Simulation summary

- O vacancy with added 2 F near the interface of amorphous SiO₂ on amorphous InGaZnO₄ (model 2), 0.5 Å from interface 1 on the amorphous InGaZnO₄ side: DFT (r2SCAN) (remark: one site in one model; includes a wider rearrangement of the stack; a lower structure may be missing; not checked against measurements) passivation reaction energy (negative if exothermic) exchanging atoms with F2 molecules (Fermi level at mid-gap of amorphous InGaZnO4) -7.08 eV, passivation reaction energy (negative if exothermic) from 2 HF, releasing H2 (Fermi level at mid-gap of amorphous InGaZnO4) -1.44 eV